Computed values

1. LaAl2Ge2 (P-3m1): TPSS electronic DOS in a window of about ±0.2 eV centered on the Fermi energy 0.365 states/eV per atom
2. purple plague (AuAl2): optB88-vdW electronic DOS in a window of about ±0.2 eV centered on the Fermi energy 0.311 states/eV per atom, Fermi-surface average of v_F 11.04 10⁵ m/s
3. AgCrTe2 (R3m), +1% (0001) biaxial strain: SevenNet-l3i5 (machine-learned potential) E_strained − E_unstrained 1.091 meV atom⁻¹, average in-plane stress (σ_xx + σ_yy)/2 (tensile > 0) 0.666 GPa
4. Sn2Ge5Si5 (P3m1): MACE-MPA-0 (machine-learned potential) (remark: without LO-TO splitting) highest Γ-point phonon frequency 387 cm^-1